HSE06 on r²SCAN+rVV10 geometries predicts that Y/Nb co-substituted Pca2₁ HfO2 (Y on 6.25% of cation sites, Nb on 6.25% of cation sites) ((001) thin film, in-plane biaxial strain 0%, one Hf28Y2Nb2O64 quasirandom supercell, homogeneous ferroelectric switching along the polar/spacer layer-exchange path) has a theoretical VBM–CBM gap (at the transition state) of 4.84 eV. DFT-r2SCAN gives rock salt-type GaN:Dy (4.17% of cations) (zero external stress, random alloy modelled by one Ga46Dy2N48 SQS) (remark: the same calculation in HSE06 missed its lab check; 4f levels left out) a theoretical VBM–CBM gap (counting any defect levels) of 0.99 eV. HSE06 on r²SCAN+rVV10 geometries gives a bilayer of MoSiGeN4 (N-Ge-N-Mo-N-Si-N from the bottom) on MoSiGeN4 (N-Si-N-Mo-N-Ge-N from the bottom) in AbBcBbA BaAcAaB stacking (sites lettered from the bottom, anions in capitals) (remark: not checked against measurements) a theoretical VBM–CBM gap of 1.77 eV. HSE06 on r²SCAN+rVV10 geometries predicts that SrHfO3 (perovskite, 8 f.u.) with 1 Bi-for-Sr and 1 Li-for-Sr substitutions (lowest-energy configuration found, zero stress, space group Pm) (remark: not checked against measurements) has a theoretical VBM–CBM gap of 5.48 eV. HSE06 on r²SCAN+rVV10 geometries predicts that ferroelectric orthorhombic (Pca2_1) HfO2 with 1.56% uncompensated oxygen vacancies (per O site) ((001) film, 0% biaxial strain, Hf32O63 supercell, uniform switching with O crossing the cation planes via Pbcm) has a theoretical VBM–CBM gap (at the transition state) of 3.17 eV. HSE06 on r²SCAN+rVV10 geometries predicts that monoclinic (P21/c) Hf0.5Zr0.5O2 with N on 3.12% of the anion sites and compensating vacancies on 1.56% of the O sites (clamped to the polar phase's (111) plane at -2% biaxial strain, in its own lowest orientation, one quasi-random Hf16Zr16O61N2 cell) (remark: not checked against measurements; the monoclinic phase is strongly distorted) has a theoretical VBM–CBM gap (counting any defect levels) of 4.83 eV. HSE06 on r²SCAN+rVV10 geometries predicts that a rutile cell of 16 TiO2 formula units in which 1 La and 1 Sb occupy Ti sites (most stable arrangement identified, P1 cell fully relaxed at 0 GPa) (remark: not checked against measurements; the rutile cell is partly reconstructed; the rutile cell can't hold a distortion that may lower it) has a theoretical VBM–CBM gap of 3.48 eV. HSE06 on r²SCAN+rVV10 geometries gives polar o-ZrO2 co-doped with cation-site Al (3.12%) and anion-site Cl (1.56%) (zero pressure, single Zr31AlO63Cl SQS realization, uniform (no nucleation or domain walls) switching through the tetragonal phase) a theoretical VBM–CBM gap (at the transition state) of 5.63 eV. HSE06 on r²SCAN+rVV10 geometries predicts that Sr+Si co-substituted AlN in the zinc blende structure (cation site fractions: Sr 12.5%, Si 12.5%) (zero external stress, random alloy modelled by one Al36Sr6Si6N48 SQS) (remark: this method missed its lab check) has a theoretical VBM–CBM gap (counting any defect levels) of 3.20 eV. HSE06 on r²SCAN+rVV10 geometries predicts that Ba/W co-substituted Pca2₁ ZrO2 (Ba on 6.25% of cation sites, W on 6.25% of cation sites) (stress-free, one Zr28Ba2W2O64 SQS, homogeneous ferroelectric reversal, oxygen shifting across the cation planes via the Pbcm phase) has a theoretical VBM–CBM gap (at the transition state) of 3.75 eV. HSE06 on r²SCAN+rVV10 geometries predicts that a bilayer of GaSe-type Ga2SSe (Se-Ga-Ga-S from the bottom) on GaS in AbbA CaaC stacking (stacking written from the bottom layer up, anion sites capitalized, lattice mismatch fully accommodated by strain) (remark: not checked against measurements) has a theoretical VBM–CBM gap of 2.67 eV. r²SCAN+rVV10 gives La,W co-doped antipolar orthorhombic Pbca ZrO2 with 12.5% La and 6.25% W on the cation sites (zero external stress, random alloy modelled by one Zr26La4W2O64 SQS) (remark: not checked against measurements) a theoretical VBM–CBM gap (counting any defect levels) of 2.82 eV. HSE06 on r²SCAN+rVV10 geometries predicts that Mg+Si co-substituted Al0.67Sc0.33N in the zinc blende structure (cation site fractions: Mg 2.08%, Si 2.08%) (zero external stress, random alloy modelled by one Al30Sc16SiMgN48 SQS) (remark: this method missed its lab check) has a theoretical VBM–CBM gap (counting any defect levels) of 3.75 eV. HSE06 on r²SCAN+rVV10 geometries gives perovskite BaTiO3 with 3 La for Ba and 3 Al for Ti in 8 formula units (one quasi-random cell, stress-free, space group Cm) (remark: not checked against measurements) a theoretical VBM–CBM gap of 3.21 eV. DFT-PBEsol predicts that h-BN-like Al0.75Sc0.25N with 6.25% Zr and 2.08% compensating vacancies on the cation sublattice, constrained to be planar (εxx = εyy = +1% referred to the wurtzite phase's (0001) plane, one SQS realization, Al32Sc12Zr3N48) (remark: the same calculation in HSE06 missed its lab check) has a theoretical VBM–CBM gap (counting any defect levels) of 1.50 eV. DD-PBE0 on r²SCAN+rVV10 geometries predicts that perovskite SrTiO3 with 2 Sr replaced by Pb in a supercell of 8 formula units (one SQS, cell shape and volume relaxed to zero stress, space group Pm) (remark: not checked against measurements) has a theoretical VBM–CBM gap of 3.44 eV.